{"compound": "amorphous InGaZnO4 of low density (4.75 g/cm³)", "system": "Zn atom (bonded to 4 O; 3.06 Å from the defect) at an O vacancy holding one H (charge -1; as H on metal; the missing O was bonded to 1 In, 1 Ga and 1 Zn; nearest metals In at 1.7 Å, Zn at 1.8 Å, Ga at 2.3 Å, In at 3.7 Å and In at 4.2 Å)", "method": "r2SCAN", "remark": "such values missed their lab check; a learned potential made the glass; metals trap two of the electrons, and in HSE06 such forms are almost never as stable as charge +1", "⁶⁷Zn NMR quadrupolar coupling parameter C_Q [MHz]": 26.0, "asymmetry ηQ of the quadrupole coupling tensor": 0.66}